| Crystal | Space group | System | Method | Result |
|---|---|---|---|---|
| SrSb2O4 | C2/m | - | rVV10 | lowest optical phonon at the zone centre (negative if imaginary) 43.38 cm⁻¹ |
| TiVC | P21/m | - | DFT (PBEsol) | lowest optical phonon at the zone centre (negative if imaginary) 220.5 cm⁻¹ |
| PbZn3S4 | P-43m | - | DFT (PBEsol) | lowest optical phonon at the zone centre (negative if imaginary) 53.57 cm⁻¹; mean electronic relative permittivity 7.069; long-wavelength refractive index (mean over directions) 2.659; birefringence (extraordinary less ordinary index) 0.000 |
| BeZnGe2As4 | I-4 | +1% uniaxial strain along [110], other dimensions held | HSE06 hybrid DFT | lowest optical phonon at the zone centre (negative if imaginary) 91.24 cm⁻¹ |
| Na2Fe2OSe2 | I4/mmm | - | r2SCAN meta-GGA | lowest optical phonon at the zone centre (negative if imaginary) 77.01 cm⁻¹ |
| Sr2Pd3In | R-3m | on the lattice of Ca2Pd3In | MACE-MPA-0 (machine-learned potential) | lowest optical phonon at the zone centre (negative if imaginary) 76.43 cm⁻¹ |
| Ga2Al3P3As2 | R3m | -0.5% biaxial strain in the (0001) plane | r2SCAN meta-GGA | lowest optical phonon at the zone centre (negative if imaginary) 53.50 cm⁻¹; mean electronic relative permittivity 8.582; long-wavelength refractive index (mean over directions) 2.930 |
| Ti3MoN2 | Imm2 | - | PET-OMat-S (machine-learned potential) | lowest optical phonon at the zone centre (negative if imaginary) 159.2 cm⁻¹ |
| MgZnMo2N4 | P-3m1 | - | PET-OMat-S (machine-learned potential) | lowest optical phonon at the zone centre (negative if imaginary) 57.86 cm⁻¹ |
| lanthanum tungsten nitride | P21/m | on the lattice of YWN3 | DFT (PBEsol) | lowest optical phonon at the zone centre (negative if imaginary) 81.16 cm⁻¹ |
| In2TeS4 | C2/m | -2.25% biaxial strain in the (001) plane, other dimensions held | DFT-LDA | lowest optical phonon at the zone centre (negative if imaginary) 42.94 cm⁻¹ |
| TiPd7 | Fm-3m | - | HISS | lowest optical phonon at the zone centre (negative if imaginary) -90.69 cm⁻¹ |
| Ag2Mg2In2TeSe5 | P1 | - | PET-OMat-S (machine-learned potential) | lowest optical phonon at the zone centre (negative if imaginary) 27.45 cm⁻¹ |
| Ba2AuIn3 | Cm | - | HSE06 hybrid DFT | lowest optical phonon at the zone centre (negative if imaginary) 33.71 cm⁻¹ |
| CsRbCa2AsSb | P4mm | - | r2SCAN+D4 | lowest optical phonon at the zone centre (negative if imaginary) 41.70 cm⁻¹; mean electronic relative permittivity 5.431; long-wavelength refractive index (mean over directions) 2.331; birefringence (extraordinary less ordinary index) -0.094 |
| hexagonal La2O3 | P-3m1 | - | DFT (PBEsol) | lowest optical phonon at the zone centre (negative if imaginary) 104.0 cm⁻¹; mean lattice thermal conductivity at 300 K 4.034 W/(m K); lattice thermal conductivity across the c axis at 300 K 4.111 W/(m K); lattice thermal conductivity along the c axis at 300 K 3.879 W/(m K); mean lattice thermal conductivity at 300 K with a single isotope of each element 4.035 W/(m K) |